Compound & System & Functional & Remark & ΔE‡ relative to the adsorbed reactants [eV] & ETS relative to the separated reactants [eV] & ΔE‡_rev (adsorbed products → TS) [eV] \\
\hline
α-cristobalite SiO2(101) with 4.9 single silanols per nm² & reaction OH* + AcOH → OAc* + H2O (surface group's replacement), 1.63 nm² cell & r²SCAN+rVV10 & not checked against measurements & 1.19 & 0.21 & 0.72 \\